DFT results

| crystal | space group | case | theory | remark | result |
|---|---|---|---|---|---|
| gaseous PMe2(OtBu) | - | name: (tert-butoxy)dimethylphosphine | ωB97X-D3(BJ) | - | q_Hirshfeld(P) 0.17 e; net charge on each methyl ligand from Hirshfeld population analysis -0.03 e; Hirshfeld charge on the tert-butoxide ligand -0.11 e |
| boron nitride | F-43m | v_B–H_i, most stable geometry for each charge state | r2SCAN meta-GGA | not checked against measurements | min eig(Pij), elastic dipole tensor, q = -2, EF − E_VBM = 0 (positive for expansion) 3.0 eV; intermediate principal component of the defect elastic dipole in charge state -2, Fermi energy at the valence-band maximum, positive for a defect that expands the host 9.3 eV; maximum principal elastic dipole, charge -2, EF − E_VBM = 0 (positive for expansion) 9.3 eV |
| In-Ga-Zn oxide (amorphous, 1:2:1 metal atomic ratio) | - | O atom (bonded to 2 In and 1 Ga; 3.04 Å from the defect) at an O vacancy holding one H (charge +1; as H on metal; the missing O was bonded to 2 In and 1 Ga; nearest metals In at 2.0 Å, In at 2.1 Å, Ga at 3.0 Å, In at 3.3 Å and Zn at 3.3 Å) | LAK on r2SCAN geometries | such values missed their lab check; a learned potential made the glass | electric quadrupole coupling constant C_Q of the O-17 nucleus 4.97 MHz |
| cyclo[C(CHCH3)CHCHCHCH]* on Ni(111) | - | - | RPBE//rev-vdW-DF2 | the same calculation in rev-vdW-DF2 missed its lab check | binding energy to the surface (negative if bound) -0.86 eV; E_form using CH4 gas and H2 gas as references 8.17 eV |
| gaseous CuCl(C2Me2) | - | name: (2-butyne)chlorocopper | PBE0-D3(BJ)//ωB97X-D3(BJ) | not checked against measurements; the double hybrid and the other functionals disagree | IP_vert 8.73 eV; adiabatic ionization potential 8.68 eV |
| (2×1)-reconstructed Si0.5Ge0.5(100) surface with each dimer atom capped by a single hydrogen atom | - | reaction Si-H* + Ti(OiPr)4 → Si-Ti(OiPr)3* + iPrOH (ligand exchange on a hydrogen-ended surface), A = 1.22 nm² per surface cell | RPBE//r2SCAN+rVV10 | not checked against measurements; one random arrangement of the alloy | overall activation energy, largest rise from any state to a later one, with desorption included 1.76 eV |
| gas-phase dissociation Ni(CO)3(NCMe) → Ni(CO)2(NCMe) + CO | - | NCMe: acetonitrile | r2SCAN-D4//ωB97X-D3(BJ) | not checked against measurements | BDE at 0 K 1.29 eV |
| gas-phase dissociative electron attachment e⁻ + WO2(OMe) → WO2⁻ + OCH3 | - | - | ωB97M-V//ωB97X-D3(BJ) | not checked against measurements | thermochemical threshold Eth(0 K) 2.67 eV |
| Mo_6 on hydroxylated α-Al2O3(0001) (15.3 bridging OH nm⁻²) | - | - | r2SCAN+rVV10 | this method missed its lab check; reactions weren't searched for, so a lower one may exist | energy of the surface-bond-breaking configuration relative to the lowest-energy intact configuration -1.94 eV |
| amorphous In-Ga-Zn oxide (In:Ga:Zn = 3:1:2) | - | Ga atom (bonded to 4 O; 2.33 Å from the defect) at interstitial H (charge -1; as a hydroxyl; nearest metals Ga at 2.3 Å, In at 2.7 Å, In at 2.7 Å, Zn at 3.1 Å and In at 3.2 Å) | LAK on r2SCAN geometries | such values missed their lab check; a learned potential made the glass; metals trap two of the electrons, and in HSE06 such forms are almost never as stable as charge +1; includes a lasting rearrangement of the glass | ⁷¹Ga quadrupole coupling constant (C_Q) 16.8 MHz |
| pyridine adsorbed on TiN(111), with a full layer of O in the places of the next N | - | coverage 1.08 per nm², intact | r2SCAN+rVV10 | an idealized termination; a bond of the surface opens | slab deformation energy 1.38 eV; distortion energy of the adsorbate, E_dist,ads 0.05 eV; E_int between the deformed adsorbate and surface -2.33 eV; nonlocal correlation contribution to the adsorption energy (dispersion) -0.19 eV |
| a parallel bilayer of MoS2 sliding from AbA BcB to AbA CaC stacking | - | under a vertical pressure of 1 GPa, sites lettered from the bottom, anions in capitals | optB86b-vdW | not checked against measurements; sensitive to the choice of valence shells | sliding energy barrier 21.52 meV per unit cell; areal sliding energy barrier 2.487 meV/Å²; critical shear stress for interlayer sliding 688 MPa |
| a single Cu adatom at an A step (with a square microfacet), with Si in every second site of its edge, of Cu(111) | - | - | transition-state theory on r2SCAN+rVV10 | this method missed its lab check on barriers; the added element's arrangement is assumed | terrace hopping rate per path at 25 °C 4.5e+10 s⁻¹; terrace hopping rate per path at 100 °C 9.8e+10 s⁻¹ |
| gaseous B(SMe)3 | - | name: tris(methanethiolato)borane | CCSD(T)//ωB97X-D3(BJ) | not checked against measurements | IP_vert 8.85 eV; adiabatic ionization potential 8.73 eV |
| gaseous GeOI2 | - | name: diiodooxogermanium | ωB97X-D3(BJ) | - | Ge–O separation 1.625 Å; distance between the central Ge atom and a coordinating I atom 2.447 Å; bond angle ∠(I–Ge–I) 110 °; I–Ge–O interatomic angle 125 ° |
| GeSi3 | P-4m2 | point defect Ni_Si, ordered alloy, 4-fold Si-coordinated 1c site, mean host bond length 2.36 Å | HSE06 hybrid DFT | less sure for a partly filled d or f shell; this method missed its lab check | (0/-) level relative to the valence band maximum 0.43 eV; (0/-) level's depth below the conduction band minimum 0.49 eV |
| a free-standing (011) film of 8 cation layers cut from polar orthorhombic (Pca21) ZrO2 | - | polar axis c, with 2 × (F⁻ added on the positive face and O replaced by F on the negative face) per 38 Å² cell | HSE06 on r2SCAN+rVV10 geometries | not checked against measurements; includes the effect of the field from its faces' net charge; it may have no barrier to the lower form; only metastable | surface excess energy per unit area, averaged over the top and bottom surfaces and referenced to the crystal and free HF and H2O at 0 K 0.598 J/m^2; energy measured from bulk monoclinic (P21/c) and reservoirs of free HF and H2O at 0 K 239.3 meV per cation |
| gas-phase dissociative ionization e⁻ + TaCl5(NHMe2) → TaCl5⁺ + HNMe2 + 2 e⁻ | - | - | r2SCAN-D4//ωB97X-D3(BJ) | not checked against measurements | thermochemical threshold Eth(0 K) 11.34 eV |
| SiCl4 adsorbed on a bare InAs(110) slab | - | non-dissociative adsorption, θ = 0.64 nm⁻² | r2SCAN+rVV10 | at best metastable, as a reacted form is lower in r2SCAN+rVV10 | slab deformation energy 0.01 eV; distortion energy of the adsorbate, E_dist,ads 0.01 eV; E_int between the deformed adsorbate and surface -0.51 eV; nonlocal correlation contribution to the adsorption energy (dispersion) -0.32 eV; ΔZPE_ads 0.01 eV; top harmonic vibrational wavenumber of the adsorbate 621 cm^-1 |
| rearranged form of bare C54-TiSi2(001), after adsorbing 11.5 Cl per nm² | - | reaction 1/2 Cl2(g) → Cl(surface), surface area of 1.57 nm² per cell | rev-vdW-DF2//r2SCAN+rVV10 | not checked against measurements; a rebuilt layer, which a real surface needn't reach | average reaction energy from zero to this coverage -2.07 eV; ΔEr averaged over the coverage interval starting at 7.7 nm⁻² and ending at this coverage -1.53 eV |
| wurtzite AlN | P63mc | interstitial As | HSE06 hybrid DFT | the guest may have taken a host atom's site; this charge state isn't settled | nearest-neighbor As-N distance (charge state +5) 1.76 Å; nearest-neighbor As-Al distance (charge state -3) 2.14 Å |
| m-hafnium dioxide | - | point defect As_Hf, charge -2, spin 1/2, about C1 symmetry, nucleus: As with 2 O at 1.85 to 1.86 Å, part of the defect and with the most spin | HSE06 hybrid DFT | this charge is never the stable one; the isotropic part lacks core polarization; in a test radical the isotropic part was over 25% off the all-electron value | ⁷⁵As hyperfine principal component A1 (ordered by increasing magnitude) -420 MHz; principal HFCC A(⁷⁵As), intermediate in magnitude -434 MHz; ⁷⁵As hyperfine principal component Azz (largest in magnitude) 444 MHz |
| an adlayer of tmm on Ru(10-11) | - | 0.93 nm² cell, tmm: trimethylenemethane | rev-vdW-DF2 | - | mean energy of formation per adsorbate from CH4(g) and H2(g) at 1.1 per nm² 2.02 eV; mean energy of formation per adsorbate from CH4(g) and H2(g) at 2.2 per nm² 2.20 eV; mean energy of formation per adsorbate from CH4(g) and H2(g) at 3.2 per nm² 2.31 eV; mean energy of formation per adsorbate from CH4(g) and H2(g) at 4.3 per nm² 2.87 eV |
| clean molybdenum (110) surface | - | bis(ethylbenzene)molybdenum adsorbed on a full inhibitor layer of acetylacetone (enol) (bound by Hacac → C5H7O2* + ½ H2; 3.3 per nm²), in-plane cell area 1.54 nm², pressure of the gas 10 Pa | transition-state theory on optB88-vdW//r2SCAN+rVV10 | not checked against measurements; with estimated vibrations | lg θeq for molecular adsorption at 250 °C, with no reactions considered -6.4 |
| monoclinic (P21/c) Hf0.5Zr0.5O2 with La on 12.5% of the cation sites, Ce on 6.25% of the cation sites and compensating vacancies on 3.12% of the O sites | - | stress-free, one quasi-random Hf13Zr13La4Ce2O62 cell | r2SCAN+rVV10 | not checked against measurements; the polar phase is strongly distorted | energy above the polar orthorhombic phase (Pca2_1) 40.9 meV per formula unit |
| N2H4* → 2 NH2* on CH2CHCH2-precovered Rh(111) (2.0 CH2CHCH2/nm²) | - | in-plane cell area 1.01 nm² | r2SCAN+rVV10//rev-vdW-DF2 | the same calculation in rev-vdW-DF2 missed its lab check on clean surfaces' barriers; the slab's lower magnetic state isn't used | forward barrier Ea,fwd, referenced to the adsorbed reactant 0.39 eV; activation energy of the reverse reaction from the separately adsorbed products 2.05 eV; ETS(covered) − ETS(clean), both relative to the gas phase 0.31 eV |
| F interstitial in amorphous In-Ga-O (In:Ga = 2:1) | - | site of a twofold-coordinated fluoride anion at charge -1, F–Ga and F–In distances of 1.98 and 2.25 Å respectively, Fermi energy at the conduction band edge, with respect to ½F2 | r2SCAN meta-GGA | a learned potential made the glass; not checked against measurements; one site in one model; includes a lasting rearrangement of the glass | energy required to form the defect in charge state -1 -2.53 eV |
| Al(N(CH3)2)2Cl adsorbed on Al/Rh-terminated RhAl(110) | - | - | optB88-vdW//rev-vdW-DF2 | the same calculation in rev-vdW-DF2 missed its lab check on binding energies | free energy of adsorption with harmonic vibrational contributions at 200 °C and 10 Pa -1.34 eV; free energy of adsorption with harmonic vibrational contributions at 300 °C and 10 Pa -1.02 eV; free energy of adsorption with harmonic vibrational contributions at 400 °C and 10 Pa -0.71 eV |
| gas-phase reaction MoOF → MoO + F | - | - | RPBE//PBE0-D3(BJ) | - | enthalpy of reaction at 298 K 579.4 kJ/mol |
| gaseous CH3CH2CHNHCH(CH3)CH2CH3 | - | - | ωB97M-V//ωB97X-D3(BJ) | not checked against measurements; the ion is at best metastable | adiabatic electron affinity -0.25 eV |
| amorphous SiO2 with 4.1 OH groups/nm² | - | O atom (in Cl2MoO; bonded to Mo) of the adsorbed product of the step O-H* + O-MoOCl3* → (O)2MoOCl2* + HCl (earlier: MoOCl4 binds at O-H and loses Cl as HCl), surface coverage 0.69 nm⁻² | r2SCAN+rVV10 | one small patch, and a learned potential made the glass; the surface is metastable, as it has a lower form; the product may have lower forms | length of the O–Mo bond 1.66 Å; height above the topmost non-hydrogen atom of the adsorbate-free surface 1.7 Å |
| shorted FeCAP made of (001)-oriented Pca21 Hf0.5Zr0.5O2 and Mo(110) electrodes | - | 8 cation planes thick, ordered alloy, bcc Mo strained to fit the film, abrupt single-domain model, polarization counted from cubic fluorite, with 1/6 O removed for each outermost cation at its top interface, polarized toward the top interface | r2SCAN+rVV10 | not checked against measurements; includes any change in the interface's reconstruction | formation energy of the O-deficient interface from the stoichiometric one, referenced to O2 at 0 K without correction 4.29 eV per O removed |